Calculations on BaIr2As2 (space group I4/mmm) with r²SCAN+rVV10 yield a ρ of 10.53 g/cm³, a cohesive energy of 5.46 eV/atom and a DOS(EF) of 0.535 per eV per atom.

With r²SCAN+rVV10, we obtain for KNaSb2S4 (space group C2) a ΔHf of -0.82 eV/atom.

With r²SCAN+rVV10, we obtain for CsMo30Sb12P24 (space group Pm) an equilibrium crystal shape (ECS) flatness of 9.21, a surface area fraction of the dominant form on the equilibrium crystal shape of 83 %, a mean specific surface energy of the Wulff polyhedron of 0.41 J m-2 and a sphericity of the equilibrium crystal shape of 0.45.

Calculations on Bi4W2TeO15 (space group C2/c) with r²SCANh yield a computed band gap Eg of 3.19 eV.

Calculations on the (110) surface plane of lead hexathiohypodiphosphate (Pb2P2S6) (space group P2_1/c) with r2SCAN yield an E_surf of 0.15 J m-2.

Calculations on CrMnFeAl3Si3 (space group C2/m) with r2SCAN yield a ρ of 5.02 g/cm³, a formation energy ΔEcp relative to the most competing phases of 17 meV/atom and a cohesive energy of 4.28 eV/atom.

With r2SCAN, we obtain for triclinic CaGe2O5 a modulus of elasticity in shear of 65 GPa and a Young's modulus of 167 GPa.

With r2SCAN, we obtain for Sr7Ag24BeF48 (space group P1) (remark: the magnetic order is undecided) a largest atomic magnetic moment of 0.52 Bohr magnetons, a μ_0M_s of 0.06 T and a magnetic energy difference ΔE = E_other − EFM (lowest-energy other order) of -1 meV per magnetic atom.

With r²SCAN+rVV10, we obtain for AuP5O13 (space group P21) a total magnetic moment per atom of 0.00 μB/atom.

With r²SCAN+rVV10, we obtain for ordered In0.25Ga0.75As (space group P-43m) a ΔHf of -0.40 eV/atom.

Calculations on the (-212) surface plane of Co9Ga8Sb2 (space group P-1) with r2SCAN yield a work function φ of 4.52 eV.

Calculations on CaPdGe3 (space group Pm-3n) with PBEsol yield an atomic volume of 18.7 Å³/atom.

With r2SCAN, we obtain for InF3 (space group R-3c) a ΔHf of -2.80 eV/atom. Experiment gives InF3 (R-3c) a formation enthalpy of -1189.9 kJ/mol (298 K).

Calculations on Na5TlCo2Hf2V6O24 (space group C2/c) with r2SCAN yield a largest atomic magnetic moment of 2.55 Bohr magnetons, a μ_0M_s of 0.14 T and a magnetic energy difference ΔE = E_other − EFM (lowest-energy other order) of 1 meV per magnetic atom.

With r²SCAN+rVV10, we obtain for Ba5La3Sb6 (space group Pc) a computed band gap Eg of 0.00 eV.

Calculations on Cs2Ag2SnTe2S2 (space group C2/c) with r²SCAN+rVV10 yield a bulk modulus of 25 GPa.